Task: estimate the LAK result for Be4FeSn (F-43m).
Answer: heat of formation 0.24 eV/atom

Q: What does DFT-r2SCAN give for InRuTiSc (P4mm)?
A: The heat of formation is -0.58 eV/atom.

Q: What does PET-OMat-S (machine-learned potential) give for Re3Ge (I4/mmm)?
A: The heat of formation is 0.39 eV/atom.

Q: What does MACE-MPA-0+D3(BJ) (machine-learned potential) give for In2HgCu2Se5 (Cm)?
A: The heat of formation is -0.36 eV/atom.

Task: estimate the DFT-PBEsol result for InBi (P2/m) (P2/m order with 50% unlike pairs).
Answer: heat of formation 0.02 eV/atom

Task: estimate the DFT-r2SCAN result for Li3Pt7 (C2/m) (remark: doubtful: it includes the strain energy of another functional's geometry).
Answer: heat of formation -0.42 eV/atom

Q: What does PET-MAD-S 1.6+D3(BJ) (machine-learned potential) give for KNbN2 (Fd-3m)?
A: The heat of formation is -0.91 eV/atom.

Q: What does MACE-MPA-0 (machine-learned potential) give for Ca2LaYIn4Si4 (C2/m)?
A: The heat of formation is -0.32 eV/atom.

Q: What does PET-MAD-S 1.6+D3(BJ) (machine-learned potential) give for LiCdI3 (C2/m)?
A: The heat of formation is -1.17 eV/atom.

Task: estimate the PET-MAD-S 1.6 (machine-learned potential) result for Ag4BaSb2 (R-3m).
Answer: heat of formation -0.39 eV/atom

Task: estimate the DFT-r2SCAN result for CaMg2La (Fm-3m).
Answer: heat of formation -0.12 eV/atom

Q: What does LAK give for Sc4PdPt2Ga (R-3m) (remark: doubtful: it includes the strain energy of another functional's geometry)?
A: The heat of formation is -1.04 eV/atom.